When Cs2RbAlH6 (space group Fm-3m) is calculated with r2SCAN meta-GGA, the first-neighbor distance r(Al–H) is 1.77 angstrom, the first-neighbor distance r(Rb–H) is 2.72 angstrom and the first-neighbor distance r(Cs–H) is 3.21 angstrom.
We ran r2SCAN meta-GGA on WMnP (space group P21/m) and found that its ΔH_f is -0.29 eV per atom.
When W2NiIr9 (space group P4/mmm) is calculated with r2SCAN meta-GGA, the relative change in magnetic moment per unit volumetric strain, (dM/M)/(dV/V) is 3.68 and the bulk modulus of elasticity is 347 GPa.
When Ca4MgAu5 (space group P4/mmm) is calculated with r2SCAN meta-GGA, the real permittivity ε′ at 633 nm is -6.5 and the imaginary part of the relative permittivity at 633 nm is 10.
When KNaY2Cl8 (space group P2/m) is calculated with r²SCAN+rVV10, the ΔH_f is -2.52 eV per atom.
When RbCrSnO4 (space group Pm) is calculated with r²SCAN+U, the ΔH_f is -2.07 eV per atom.
When Ag3PdCl6F2 (space group C2/m) is calculated with r2SCAN meta-GGA, the ΔH_f is -0.75 eV per atom.
When YScGaGe (space group Amm2) is calculated with r2SCAN meta-GGA, the modulus of the germanium nuclear quadrupole coupling e²Qq/h is 20.2 MHz and the highest zero-field quadrupole resonance frequency of the Ge nuclei is 3.14 MHz.
We ran r²SCAN+rVV10 on AgAt (space group F-43m) and found that its 11 component of the elastic stiffness tensor in Voigt notation is 32.4 GPa, its 12 component of the elastic stiffness tensor in Voigt notation is 29.0 GPa and its 44 component of the elastic stiffness tensor in Voigt notation is 6.0 GPa.
We ran r²SCAN+rVV10 on KAgCd2Br6 (space group C2/c) and found that its calculated minimum vertical gap between the valence and conduction bands is 2.39 eV.
We ran r2SCAN meta-GGA on La3MgIr2 (space group Ibam) and found that its interband imaginary permittivity ε″ at 0.5 eV is 53, its interband imaginary permittivity ε″ at 0.75 eV is 43, its interband imaginary permittivity ε″ at 1 eV is 35, its interband imaginary permittivity ε″ at 1.25 eV is 29, its interband imaginary permittivity ε″ at 1.5 eV is 26 and its interband imaginary permittivity ε″ at 2 eV is 10.
When CaBi4Ti4O15 (space group Cmc21) is calculated with r2SCAN meta-GGA, the modulus of rigidity (G) is 58.8 GPa, the tensile modulus is 146 GPa, the Poisson's ratio (μ) is 0.24, the ρ is 7.19 g/cm^3, the bulk modulus of elasticity is 91.5 GPa and the universal anisotropy factor A_U is 0.55.